Simulation summary

* orthorhombic GaAl2As3 (space group #36): LDA formation enthalpy -0.41 eV/atom
* rhombohedral Sr2Al3Ge (space group #166): MACE-MPA-0 (machine-learned potential) formation enthalpy -0.33 eV/atom
* TiSiTa2C4 (space group P2/m): r2SCAN+D3(BJ)+SOC formation enthalpy -0.39 eV/atom
* tetragonal Pt2AgAu5 (space group #139): PET-OMAD-S (machine-learned potential) formation enthalpy 0.02 eV/atom
* tetragonal NiB (nickel monoboride) (space group #141): HSE (remark: doubtful: it includes the strain energy of another functional's geometry) formation enthalpy -0.21 eV/atom; vs observed: NiB (orthorhombic, Cmcm): formation enthalpy = -46.4 kJ/mol (298 K)
* cubic NiGaSn (space group #216): HSE (remark: doubtful: it includes the strain energy of another functional's geometry) formation enthalpy -0.31 eV/atom
* cubic LiRbHgTe (space group #216): GGA-PBEsol formation enthalpy -0.56 eV/atom
* orthorhombic RuNiAl2 (space group #65): LDA formation enthalpy -0.73 eV/atom
* tetragonal GeNi3Si2 (space group #99): MS2 formation enthalpy -0.14 eV/atom
* HfZrCu (space group P4/mmm): r2SCAN+rVV10 formation enthalpy -0.14 eV/atom
* tetragonal SnMoO4 (space group #109): GGA-PBEsol (remark: not the ground state) formation enthalpy -1.75 eV/atom
* Au4Sn3 (space group I4/mmm): HSE formation enthalpy 0.00 eV/atom
* monoclinic ZnHg3Se4 (space group #8): GGA-PBEsol formation enthalpy -0.30 eV/atom
* tetragonal BaSrCu2S2F2 (space group #99): r2SCAN+D4 formation enthalpy -2.33 eV/atom
* tetragonal BaMgZnGa2 (space group #119): MACE-MPA-0 (machine-learned potential) formation enthalpy -0.33 eV/atom
* BaRuF6 (space group R-3m): revTPSS (remark: doubtful: it includes the strain energy of another functional's geometry) formation enthalpy -2.57 eV/atom